First-principles data

RPBE predicts that interfacial Mn in the Ir(111)/Ta-TaN(0001) coincidence interface (Ta-terminated TaN, WC structure type) (one solute atom per 1.02 nm², with TaN strained 2.7% and 2.7% to fit a 16:13 surface-cell match at 13.9° rotation) (remark: the same calculation in r2SCAN missed its lab check; an idealized interface, with no sites tried inside the TaN; the conductor would break within itself first) has a Rice-Wang change in work of separation per solute atom, solute on the TaN fracture surface (negative if embrittling) of 0.78 eV.
DFT (PBEsol) gives H-doped Σ11 (113)[1-10] symmetric tilt grain boundary in fcc Ag (areal solute density 1/0.70 nm⁻²) (remark: only its sign in r2SCAN was checked against measurements) a Rice-Wang embrittlement energy per solute atom, signed negative for embrittlers and positive for cohesion enhancers, solute at its lowest-energy site on either fracture surface of -0.38 eV.
RPBE predicts that Cu substituting for Si at the Σ9 (221)[1-10] symmetric tilt grain boundary in fluorite CoSi2 (one solute atom per 1.27 nm²) (remark: not checked against measurements) has a Rice-Wang embrittlement energy per solute atom, signed negative for embrittlers and positive for cohesion enhancers, solute at its lowest-energy site on either fracture surface of -0.08 eV.
DFT (r2SCAN) predicts that Sc at the Mo(110)/Ru(0001) coincidence interface (area per solute 1.05 nm², surface cell ratio 15:16, relative rotation 24.7°, residual Ru strain 3% / 0.9%) (remark: this method missed its lab check; an idealized interface, with no sites tried inside the Ru) has a change in ideal work of separation per segregant atom, Rice-Wang thermodynamic model, segregant on the Ru fracture surface (negative if embrittling) of -0.91 eV and a Δ(2γ_int), solute on the Ru fracture surface of -0.14 J/m^2.
RPBE predicts that W substituting for Ti at the coincidence interface of C54 TiSi2(001) with Ta-terminated WC-type TaN(0001) (one solute atom per 1.38 nm², matched at 7:19 surface cells, rotated by 4.2°, TaN strained by -1.2% and -1.8%, with a the shortest axis and c the longest) (remark: the same calculation in r2SCAN missed its lab check; an idealized interface, with no sites tried inside the TaN; the conductor would break within itself first) has a Rice-Wang change in work of separation per solute atom, solute on the TiSi2 fracture surface (negative if embrittling) of 0.22 eV.
RPBE gives Ti at the coincidence interface of Ir(111) with bcc Ta(110) (one solute atom per 0.77 nm², matched at 6:5 surface cells, rotated by 19.5°, Ta strained by 0.8% and -1.3%) (remark: the same calculation in r2SCAN missed its lab check; an idealized interface, with no sites tried inside the Ta; the conductor would break within itself first) a change in ideal work of separation per segregant atom, Rice-Wang thermodynamic model, segregant on the Ta fracture surface (negative if embrittling) of 3.01 eV.
DFT (r2SCAN) predicts that Cl occupying an interfacial Si site in the coincidence-matched Si-terminated CoSi2(111)/Ta-terminated WC-type TaN(0001) heterostructure (one solute atom per 0.86 nm², with TaN strained -2.2% and -2.2% to fit a 7:12 surface-cell match at 10.9° rotation) (remark: this method missed its lab check; an idealized interface, with no sites tried inside the TaN; the conductor would break within itself first) has a Rice-Wang change in work of separation per solute atom, solute on the TaN fracture surface (negative if embrittling) of -3.69 eV and a solute-induced change in the work of separation per unit area, with the solute left on the TaN fracture surface of -0.69 J/m^2.
RPBE predicts that Zn at the Mo(110)/Ti(0001) coincidence interface (area per solute 1.05 nm², surface cell ratio 15:14, relative rotation 0.4°, residual Ti strain 1.4% / -0.6%) (remark: the same calculation in r2SCAN missed its lab check; an idealized interface, with no sites tried inside the Ti; the partner has distorted; may depend strongly on the coverage; the host has moments that may be an artifact) has a change in ideal work of separation per segregant atom, Rice-Wang thermodynamic model, segregant on the Mo fracture surface (negative if embrittling) of -0.13 eV.
DFT (PBEsol) predicts that molybdenum substituted for titanium at the (113) twin boundary in C54-structured TiSi2 (one impurity atom per 0.72 nm², a being the shortest cell edge and c the longest) (remark: not checked against measurements; the fracture surfaces are metastable) has a Rice-Wang embrittlement energy per solute atom, signed negative for embrittlers and positive for cohesion enhancers, solute at its lowest-energy site on either fracture surface of -0.11 eV.
RPBE gives interfacial N in the Ru(0001)/β-Si3N4(0001) coincidence-lattice supercell (one solute atom per 1.58 nm², with Si3N4 strained 2.6% and 2.6% to fit a 25:3 surface-cell match at 30° rotation) (remark: the same calculation in r2SCAN missed its lab check; an idealized interface, with no sites tried inside the Si3N4; the fracture surfaces are metastable; includes a transfer of charge that parted faces wouldn't have) a Rice-Wang change in work of separation per solute atom, solute on the Si3N4 fracture surface (negative if embrittling) of 1.26 eV.
DFT (PBEsol) predicts that Ru substituting for Ni at the Σ7 (321)[-111] symmetric tilt grain boundary in CsCl-type NiAl (one solute atom per 0.92 nm²) (remark: not checked against measurements) has a Rice-Wang embrittlement energy per solute atom, signed negative for embrittlers and positive for cohesion enhancers, solute at its lowest-energy site on either fracture surface of 0.08 eV.
DFT (r2SCAN) predicts that P impurity at the fcc-Cu Σ13(320)[001] STGB (areal solute density 1/0.69 nm⁻²) (remark: only its sign was checked against measurements) has a Rice-Wang change in work of separation per solute atom, solute left in its as-cleaved position (negative if embrittling) of -0.57 eV and a change in ideal work of separation per area, solute remaining where cleavage leaves it of -0.13 J/m^2.
RPBE gives Cu at the coincidence interface of Mo(110) with N-terminated WC-type TaN(0001) (one solute atom per 1.05 nm², matched at 15:14 surface cells, rotated by 0.4°, TaN strained by 1.4% and -0.7%) (remark: the same calculation in r2SCAN missed its lab check; an idealized interface, with no sites tried inside the TaN; the fracture surfaces are metastable) a Rice-Wang change in work of separation per solute atom, solute on the TaN fracture surface (negative if embrittling) of -0.09 eV.
DFT (r2SCAN) gives Ru substituting for Si at the (112)[1-10] symmetric tilt grain boundary in C11b WSi2 (one solute atom per 0.82 nm²) (remark: not checked against measurements) a Rice-Wang embrittlement energy per solute atom, signed negative for embrittlers and positive for cohesion enhancers, solute at its lowest-energy site on either fracture surface of -0.02 eV, a ΔW_sep per unit area with the solute on its preferred fracture surface, at the most stable site of 0.00 J/m^2 and a free surface segregation energy E_seg (bulk WSi2 substitutional reference, solute in its lowest-energy site on either fracture surface, exothermic negative) of -2.42 eV.
hybrid DFT (HSE06) predicts that Zr-substituted Hf site at the (-111) twin boundary of monoclinic-phase HfO2 (charge number 0, interfacial solute concentration of one atom per 1.32 nm^2) (remark: not checked against measurements) has a Rice-Wang embrittlement energy per solute atom, signed negative for embrittlers and positive for cohesion enhancers, solute at its lowest-energy site on either fracture surface of 0.00 eV.
DFT (PBEsol) gives Cr at the Σ5 (310)[001] symmetric tilt grain boundary in fcc Ir (one solute atom per 0.94 nm²) (remark: only its sign in r2SCAN was checked against measurements) a Rice-Wang embrittlement energy per solute atom, signed negative for embrittlers and positive for cohesion enhancers, solute at its lowest-energy site on either fracture surface of -0.06 eV.
RPBE predicts that interstitial B in the coincidence interface of NiSi2(111), terminated by Si, with TiN(111), terminated by N (one solute atom per 0.88 nm², with TiN strained -2.8% and -2.8% to fit a 7:12 surface-cell match at 10.9° rotation) (remark: the same calculation in r2SCAN missed its lab check; an idealized interface, with no sites tried inside the TiN; the conductor would break within itself first; the fracture surfaces are metastable) has a Rice-Wang change in work of separation per solute atom, solute on the NiSi2 fracture surface (negative if embrittling) of 0.57 eV.
RPBE predicts that ruthenium substituting for copper at the coincidence interface between Al-terminated θ-CuAl2(001) and Ta-terminated WC-type TaN(0001) (one solute atom per 1.08 nm², with TaN strained 0.1% and -3.7% to fit a 3:15 surface-cell match at 15° rotation) (remark: the same calculation in r2SCAN missed its lab check; an idealized interface, with no sites tried inside the TaN; the conductor would break within itself first; the fracture surfaces are metastable) has a Rice-Wang change in work of separation per solute atom, solute on the CuAl2 fracture surface (negative if embrittling) of -0.09 eV.
DFT (PBEsol) gives C at the Σ5 (210)[001] symmetric tilt grain boundary in fcc Au (one solute atom per 0.76 nm²) (remark: only its sign in r2SCAN was checked against measurements) a Rice-Wang embrittlement energy per solute atom, signed negative for embrittlers and positive for cohesion enhancers, solute at its lowest-energy site on either fracture surface of -0.39 eV.
DFT (PBEsol) predicts that yttrium at the coincidence-lattice interface of copper (111) with the (0001) face of β-phase Si3N4 (one solute atom per 0.50 nm², with Si3N4 strained -0.3% and -0.3% to fit a 9:1 surface-cell match at 0° rotation) (remark: the same calculation in r2SCAN missed its lab check; an idealized interface, with no sites tried inside the Si3N4; the conductor would break within itself first; the fracture surfaces are metastable) has a change in ideal work of separation per segregant atom, Rice-Wang thermodynamic model, segregant on the Cu fracture surface (negative if embrittling) of -0.48 eV.
DFT (PBEsol) predicts that Ta at the coincidence interface of Rh(111) with Ti-terminated TiN(111) (one solute atom per 1.00 nm², matched at 16:13 surface cells, rotated by 13.9°, TiN strained by -0.4% and -0.4%) (remark: the same calculation in r2SCAN missed its lab check; an idealized interface, with no sites tried inside the TiN; the conductor would break within itself first) has a Rice-Wang change in work of separation per solute atom, solute on the TiN fracture surface (negative if embrittling) of 4.36 eV.
DFT (r2SCAN) predicts that Re located at the Σ5 (001) twist grain boundary of fcc Rh (areal solute density 1/0.72 nm⁻²) (remark: only its sign was checked against measurements) has a Rice-Wang embrittlement energy per solute atom, signed negative for embrittlers and positive for cohesion enhancers, solute at its lowest-energy site on either fracture surface of -0.18 eV and a ΔW_sep per unit area with the solute on its preferred fracture surface, at the most stable site of -0.04 J/m^2.
RPBE predicts that Zr occupying an Al site at the coincidence-site-lattice Σ5 (310)[001] symmetric tilt boundary in θ-CuAl2 (areal solute density 1/0.91 nm⁻²) (remark: not checked against measurements) has a Rice-Wang embrittlement energy per solute atom, signed negative for embrittlers and positive for cohesion enhancers, solute at its lowest-energy site on either fracture surface of 0.24 eV.
DFT (PBEsol) gives interstitial C at the Si-terminated CoSi2(111)/Si-terminated 3C-SiC(111) coincidence interface (one solute atom per 1.10 nm², with SiC strained 1.5% and 1.5% to fit a 9:13 surface-cell match at 13.9° rotation) (remark: the same calculation in r2SCAN missed its lab check; an idealized interface, with no sites tried inside the SiC; it's nearly two separate defects in one place; on the faces it's nearly two separate defects) a Rice-Wang change in work of separation per solute atom, solute on the CoSi2 fracture surface (negative if embrittling) of 0.52 eV.